When an O atom (bonded to 2 In and 1 Ga; 3.23 Å from the defect) at an O vacancy (charge 0; the missing O was bonded to 2 In and 1 Ga; nearest metals In at 1.8 Å, Ga at 1.8 Å, In at 2.5 Å, Ga at 3.6 Å and Ga at 3.6 Å) in amorphous In-Ga oxide (In:Ga = 1:2) is calculated with HSE06 on r2SCAN geometries (remark: such values missed their lab check; a learned potential made the glass), the quadrupole coupling C_Q of ¹⁷O is 6.11 MHz.

When an O atom (bonded to 3 Ga; 3.14 Å from the defect) at interstitial H (charge -1; as a hydroxyl; nearest metals Ga at 2.3 Å, Ga at 2.6 Å, Ga at 2.7 Å, Zn at 3.0 Å and Ga at 3.2 Å) in amorphous gallium zinc oxide with an atomic Ga:Zn ratio of 5:1 is calculated with LAK on r2SCAN geometries (remark: such values missed their lab check; a learned potential made the glass; metals trap two of the electrons; includes a lasting rearrangement of the glass), the quadrupole coupling C_Q of ¹⁷O is 5.09 MHz.